First-principles data

[PBE] monoclinic Zr3Si3N8 in Pm: average Zr-site bond length (4 nearest neighbors) = 2.054 Å